First-principles data

nickel tungsten oxide (Ni₃W₇O₂₀) (space group Cmmm) was studied in r²SCAN, where its formation energy equals -2.01 eV/atom.

Within r²SCAN, CsMg₃PTe₂ (space group P4₂/mmc) is found to have a formation energy of -0.97 eV/atom.